Calculated properties

A Ga atom (neighbours O at 1.80, 1.84, 1.88 and 1.89 Å; nearest metal Ga at 2.71 Å) in a-InGaZnO4 (defect-free, quenched sample 7) was studied in LAK ΔSCF on r²SCAN geometries (remark: not checked against measurements; a learned potential made the glass), where its ΔEB(Ga 2p) with respect to the pristine-film Ga average equals 0.64 eV.